r2SCAN meta-GGA gives AlMnNi2 (No. 225) a V/N of 12 Å³ per atom.